Within LDA, an ultrathin sheet of TiS₂ is found to have an electron affinity of 6.2 eV. SiSn in P63/mmc was studied in revPBE, where its volume equals 23 Å³/atom.